| Compound | Symmetry | Method | Remark | Formation energy [eV/atom] |
|---|---|---|---|---|
| hexagonal Zr6IrSb2 | P-62m | PBEsol | - | -0.7 |
| orthorhombic In3GaAlSb5 | Imm2 | PET-MAD-S 1.6 (machine-learned potential) | - | -0.2 |
| hexagonal Zn4InGaO7 | P6_3/mmc | r²SCAN | - | -1.8 |
| tetragonal LaZr2Pd2 | I4/mmm | vdW-DF | doubtful: it includes the strain energy of another functional's geometry | -0.5 |
| hexagonal PtAu15 | P-6m2 | PBEsol | - | 0.0 |
| orthorhombic MnGe2SeTe2 | Immm | TM | not the ground state; doubtful: it includes the strain energy of another functional's geometry | -0.1 |
| Ag2FeCuBi2O8 | P-4 | PBEsol | - | -0.6 |
| tetragonal Zr2SiGeO8 | I-4m2 | LDA | doubtful: it includes the strain energy of another functional's geometry | -3.2 |
| C8Br8O2Te2 | P-1 | PBEsol | doubtful: it includes the strain energy of another functional's geometry | 0.1 |
| Mn2AlGa | P4/mmm | PBEsol | - | -0.2 |
| rhombohedral Ga4AlBN6 | R3 | LDA | doubtful: it includes the strain energy of another functional's geometry | -0.9 |
| trigonal Hf2Ta3N4 | P-3m1 | rVV10 | doubtful: it includes the strain energy of another functional's geometry | -1.2 |